First-principles data

Task: estimate the PBEsol+SOC result for Pt2PdNi6 in P42/mnm.
Answer: net magnetic moment μ 0.54 μ_B/atom

Task: estimate the DFT (PBEsol) result for the (110) surface plane of half-Heusler AuHoPb (thickness t = 4.8 Å).
Answer: net magnetic moment μ 1.21 μ_B/atom

Task: estimate the hybrid DFT (HSE06) result for the (100) surface of CaMnAsH in P4/nmm (7.6 Å film).
Answer: net magnetic moment μ 1.04 μ_B/atom

Task: estimate the DFT (r2SCAN) result for the (001) surface plane of orthorhombic CrS$_3$Sb in #62 (thickness t = 18.8 Å).
Answer: net magnetic moment μ 0.60 μ_B/atom

Q: What does DFT (PBEsol) give for a (100) surface slab of Co$_3$Pd$_2$Pt (around 11 Å in thickness, indices relative to the ordered structure's axes)?
A: The net magnetic moment μ is 1.10 μ_B/atom.

Q: What does vdW-DF2 give for the (11-20) surface plane of rhombohedral Ni$_3$Pd in #166 (thickness t = 3.9 Å)?
A: The net magnetic moment μ is 0.63 μ_B/atom.

Q: What does r2SCAN+rVV10 give for the (001) surface of γ-LiFeO2 in I41/amd (6.1 Å film)?
A: The net magnetic moment μ is 1.22 μ_B/atom.

Task: estimate the DFT (PBEsol) result for the (11-20) surface plane of trigonal CrI$_6$TlV in #149 (thickness t = 10.6 Å).
Answer: net magnetic moment μ 0.67 μ_B/atom

Task: estimate the hybrid DFT (HSE06) result for Zr2CrWTa4C8 in P-1.
Answer: net magnetic moment μ 0.14 μ_B/atom

Task: estimate the r2SCAN+rVV10 result for the (110) surface of Fe5Co4Ni in P4/m (8.8 Å film).
Answer: net magnetic moment μ 2.34 μ_B/atom

Task: estimate the HISS result for the (11-20) surface of CoNiCu2 in P-6m2 (6.2 Å film) (remark: doubtful: the cells may be in different spin or electronic states, so their differences needn't come from the stated change).
Answer: net magnetic moment μ 0.74 μ_B/atom

Task: estimate the DFT (LDA) result for tetragonal Co$_2$Cr$_2$NbV$_3$ in #107.
Answer: net magnetic moment μ 0.00 μ_B/atom

Q: What does DFT (PBEsol) give for the (100) surface plane of tetragonal Co$_4$Ni$_5$ in #139 (thickness t = 14.7 Å)?
A: The net magnetic moment μ is 1.12 μ_B/atom.

Task: estimate the DFT (LDA) result for cubic BaMoNiO$_6$Sr in #216.
Answer: net magnetic moment μ 0.20 μ_B/atom

Task: estimate the DFT (r2SCAN) result for the (0001) surface plane of hexagonal MnPt$_3$ in #194 (thickness t = 6.8 Å).
Answer: net magnetic moment μ 1.20 μ_B/atom

Task: estimate the DFT (LDA) result for NpTe in Fm-3m.
Answer: net magnetic moment μ 2.19 μ_B/atom

Task: estimate the DFT (LDA) result for orthorhombic InNiO$_3$ in #62.
Answer: net magnetic moment μ 0.00 μ_B/atom

Q: What does DFT (r2SCAN) give for FeCoNi6 in Fm-3m?
A: The net magnetic moment μ is 1.18 μ_B/atom.

Q: What does DFT (PBEsol) give for the (11-20) surface plane of rhombohedral Al$_3$Co$_3$Ni in #160 (thickness t = 6.6 Å)?
A: The net magnetic moment μ is 0.58 μ_B/atom.

Q: What does BEEF-vdW give for tetragonal CoP$_2$U in #129?
A: The net magnetic moment μ is 0.52 μ_B/atom.

Task: estimate the hybrid DFT (HSE06) result for the (100) surface plane of tetragonal EuGe$_3$Pt in #107 (thickness t = 6.7 Å).
Answer: net magnetic moment μ 1.41 μ_B/atom

Q: What does DFT (r2SCAN) give for the (001) surface of PuSi in Pnma (5.6 Å film)?
A: The net magnetic moment μ is 3.00 μ_B/atom.

Q: What does PBEsol+SOC give for a sheet of TaFeTe2 in P3m1 (2 layers)?
A: The net magnetic moment μ is 0.20 μ_B/atom.

Q: What does hybrid DFT (HSE06) give for the (100) surface plane of tetragonal Fe$_2$MnNi$_3$ in #129 (thickness t = 10.4 Å)?
A: The net magnetic moment μ is 2.05 μ_B/atom.

Task: estimate the r2SCAN+SOC result for cubic RuTi$_3$ in #225.
Answer: net magnetic moment μ 0.71 μ_B/atom

Q: What does HSEsol give for a (110) surface slab of Co$_2$SiTi (ca. 8 Å thick, outermost cobalt exchanged for nickel) (remark: doubtful)?
A: The net magnetic moment μ is 0.26 μ_B/atom.

Task: estimate the HISS result for Rb2NiBr5 in I4mm.
Answer: net magnetic moment μ 0.12 μ_B/atom

Task: estimate the HSEsol result for the (100) surface plane of tetragonal As$_2$MnPdSr in #119 (thickness t = 4.2 Å).
Answer: net magnetic moment μ 0.70 μ_B/atom

Task: estimate the v2-sregTM result for trigonal Fe$_2$Ga$_2$S$_5$ in #164 (remark: not the ground state).
Answer: net magnetic moment μ 0.87 μ_B/atom

Task: estimate the hybrid DFT (HSE06) result for orthorhombic Al$_2$Fe$_3$ in #43.
Answer: net magnetic moment μ 1.52 μ_B/atom

Task: estimate the WC result for L12 Fe$_3$Ni in #221.
Answer: net magnetic moment μ 1.45 μ_B/atom

Q: What does DFT (PBEsol) give for the (100) surface plane of tetragonal K$_2$O$_4$OsRb in #119 (thickness t = 15.8 Å)?
A: The net magnetic moment μ is 0.12 μ_B/atom.